- Ba1 K1 O7 Si2 Y1 (P21/c), point defect Zr_Y: r2SCAN with HSE06 band edges charge-state transition level (0/+) referenced to the VBM 5.66 eV, charge-state transition level (0/+) under the CBM 0.83 eV, charge-state transition level (-/0) referenced to the VBM 6.45 eV, charge-state transition level (-/0) under the CBM 0.04 eV
- Lu2ZnO4 (C2/m), (001) surface, ending in O over Lu, from the bulk band edges: r2SCAN ionization potential (IP) 6.38 eV
- InScN (In fraction 0.867) (P63mc), random mixed crystal: r2SCAN average In–N nearest-neighbor distance 2.16 angstrom, average Sc–N nearest-neighbor distance 2.11 angstrom
- Cu2 Mg1 S2 Se2 Si1 (C2), (30-1) slab, CuSeS-terminated, with MgSi beneath: r2SCAN surface energy γ 0.55 J/m2
- Cu1 Ga1 Hg2 S4 (I-4), point defect V_S, in the growth limit that most favours this defect: r2SCAN with HSE06 band edges (remark: further charges may be stable) defect formation energy at mid-gap 1.29 eV
- strontium gallate (SrGa2O4) (P21), point defect La_Sr, 2a site (0.2, 0, 0.04), most favorable growth conditions for the defect: r2SCAN with HSE06 band edges formation energy in the +1 charge state with the Fermi level at the valence band maximum -3.24 eV, formation energy in the 0 charge state with the Fermi level at the valence band maximum 1.51 eV, formation energy in the -1 charge state with the Fermi level at the valence band maximum 6.31 eV
- BaTi2O5 (Pnma), neutral O vacancy, site 4c at 0.1 0.25 0.92, O-rich: r2SCAN unrelaxed formation energy E_f 6.35 eV, total magnetic moment change ΔM 1.9 μ_B
- Au1 In1 Tm1 (P-62m), (0001) slab, Au2In3-terminated, with Tm3Au beneath and, on the other side, Tm3Au-terminated, with Au2In3 beneath: r2SCAN average surface energy 1.31 J/m2, half the trace of the mean surface stress tensor (tensile positive) 1.3 N/m
- B4 Er1 Mo1 (Pbam), (211) slab, Mo2B7-terminated, with Er2B beneath: r2SCAN work function 4.11 eV
- Gd2 O14 S2 Te2 Zn1 (P-1), (010) slab, O-terminated, with O and OTe beneath, from the bulk band edges: r2SCAN EA 3.11 eV
- PZT 50/50 (Pb2ZrTiO6) (P4mm), point defect Zr_Ti, in the growth limit that most favours this defect: r2SCAN with HSE06 band edges (remark: further charges may be stable) formation energy in the +2 charge state with the Fermi level at the valence band maximum 0.23 eV, formation energy in the 0 charge state with the Fermi level at the valence band maximum 0.30 eV
- AgAlTeSe (Cc), (110) surface, ending in Te over Al, from the bulk band edges: HSE06 ionization potential (IP) 6.01 eV
- Nb0.5Zr0.5B2 (P6/mmm), random mixed crystal: r2SCAN volume per atom 9.7 A^3/atom
- Ag1 Cd1 In1 Se3 (Cm), point defect Y_Cd: HSE06 charge-state transition level (0/+) referenced to the VBM 0.73 eV, charge-state transition level (0/+) under the CBM 0.01 eV
- potassium lanthanum sulfide (KLaS2) (R-3m), point defect Ba_K, in the growth limit that most favours this defect: r2SCAN+rVV10 with HSE06 band edges formation energy in the +1 charge state with the Fermi level at the valence band maximum -2.78 eV, formation energy in the 0 charge state with the Fermi level at the valence band maximum 0.63 eV
- heidornite (Na2Ca3B5O8(SO4)2(OH)2Cl), point defect Mg_Na: r2SCAN with HSE06 band edges unpaired-spin count for q = +1 0.00, unpaired-spin count for q = 0 1, unpaired-spin count for q = -1 0.00
- Nb3Cr3N (Fd-3m), (111) surface, ending in 3 Cr over 3 Nb: r2SCAN work function 4.20 eV
- Ba2 Bi1 O4 (P1), point defect V_Bi, 1a site (0.67, 0.66, 0.35), most favorable growth conditions for the defect: r2SCAN with HSE06 band edges (remark: further charges may be stable) formation energy in the -3 charge state with the Fermi level at the valence band maximum 1.75 eV
- niobium dioxide (NbO2) (I41/a), (110) slab, O-terminated, with O and Nb beneath: r2SCAN scalar surface stress ½ Tr f (positive if tensile) 0.3 N/m
- stibioclaudetite (SbAsO3) (P21/c), point defect N_O, 4e (0.35, 0.64, 0.45), under optimal growth conditions for forming this defect: r2SCAN+rVV10 with HSE06 band edges (remark: further charges may be stable) defect formation energy at mid-gap 2.30 eV
- pyrophyllite dehydroxylate (Al2Si4O11), point defect B_Si, atomic position 2i: 0.23, 0.51, 0.7: r2SCAN+rVV10 with HSE06 band edges (remark: further charges may be stable) ZPL energy for electron capture by the 0 charge state 4.00 eV, E_rel (e⁻ capture at q = 0) 1.26 eV, mean energy of the phonons coupled to electron capture by a center of charge 0 81 meV, lower-bound Huang-Rhys factor for capture of an electron by the defect with charge 0 15.6, classical CC-diagram barrier to nonradiative electron trapping by a defect of charge 0 1.48 eV, luminescence band maximum for radiative capture of an electron by the defect with charge 0 2.74 eV
- beta-silicon nitride, nearest-neighbor V_Si–P_Si pair: PBE0 (remark: the host may rearrange around P_Si–v_Si(-1); the host may rearrange around P_Si–v_Si(-2); P_Si–v_Si can rearrange into a lower defect) charge-state transition level (2-/-) referenced to the VBM 3.14 eV
- Mg3WN4 (Pmn21), O on N's site, site 2a at 0 0.14 0.6: r2SCAN with HSE06 band edges luminescence band width at 300 K for capture of a hole by the defect with charge 0 0.65 eV
- rutile ZnF2 (P42/mnm), interstitial F, in the growth that favours it most: r2SCAN with HSE06 band edges defect formation energy at mid-gap 1.05 eV